{"formula": "bare Cu(111)", "case": "Ge atom (in C3H9GeO3; bonded to 3 O, and to Cu of the surface) of reacted Ge(OMe)4 (split into C3H9GeO3 (on Cu) and CH3O (on Cu)), coverage 1.14 per nm²", "xc": "PBEsol ΔSCF on r2SCAN+rVV10 geometries", "remark": "not checked against measurements; a 3p hole stands in for the 3d one; other products may be lower", "core-level Ge 3d5/2 binding-energy shift (relative to Ge bonded to 4 O in gaseous Ge(OMe)4, after adding the adsorbate-free surface's work function) [eV]": -2.21}